Simulation summary

Within r2SCAN+rVV10, triclinic Cl24ReRh7Se36 (No. 1) is found to have a ρ_calc of 4.32 g/cm³, a decomposition energy ΔEd (compound minus competing phases) of 18 meV atom⁻¹ and an E_coh of 3.07 eV atom⁻¹.
The (150) surface of W7Mo5 (Cmmm) was studied in DFT (r2SCAN), where its E_vac − EF equals 4.13 eV.
triclinic In12O28PdV3 (No. 1) was studied in DFT (r2SCAN), where its largest site-resolved magnetic moment equals 0.40 μB, its net magnetization equals 0.00 T and its magnetic energy difference ΔE = E_other − EFM (lowest-energy other order) equals -1 meV per magnetic atom.
Within hybrid DFT (HSE06), monoclinic strontium nickel molybdate (No. 12) is found to have a computed minimum direct energy gap of 3.61 eV, a ρ_calc of 5.84 g/cm³ and a decomposition energy ΔEd (compound minus competing phases) of -6 meV atom⁻¹.
Within DFT (r2SCAN), the tetragonal cesium tetraperoxotantalate(310) surface (No. 121) (remark: perhaps lowered by a distortion) is found to have a surface energy γ of 0.51 J/m².
Ir on V's site in β-AgVO3 (Cm) was studied in r2SCAN, against HSE06's band edges, where its donor ionization energy equals 1.48 eV, its acceptor ionisation energy (EA − EV) equals 1.91 eV and its depth ΔE of the deepest defect level from the closer of Ec and Ev equals 1.37 eV.
Within hybrid DFT (HSE06), triclinic Ag15Ga16KS8Se24 (No. 1) is found to have a computed bandgap of 1.64 eV.
cubic Ca6O8Pb (No. 225) was studied in hybrid DFT (HSE06), where its net spin moment equals 0.00 Bohr magnetons per atom.
rhombohedral CN4Ti5 (No. 166) was studied in DFT (r2SCAN), where its elongation of the equilibrium crystal habit equals 1, its flatness of the Wulff polyhedron equals 1.001, its dominant facet family's share of the equilibrium crystal shape (ECS) area equals 100 %, its average surface energy of the equilibrium crystal shape equals 1.56 J/m², its E_form (5 nm NP) equals -1.626 eV atom⁻¹ and its sphericity of the Wulff shape equals 0.81.
Within DFT (r2SCAN), the cubic AgPt7(111) surface (No. 225) is found to have a surface energy γ of 1.59 J/m².
Within DFT (r2SCAN), trigonal diiron silicide (No. 164) is found to have a formation energy of the most stable exchange antisite pair of 0.74 eV.
Mg in an interstitial position (Mg_i) in orthorhombic LuAP (No. 62) was studied in r2SCAN, against HSE06's band edges, where its donor ionization energy equals 1.07 eV, its acceptor ionisation energy (EA − EV) equals 6.89 eV and its depth ΔE of the deepest defect level from the closer of Ec and Ev equals 1.83 eV.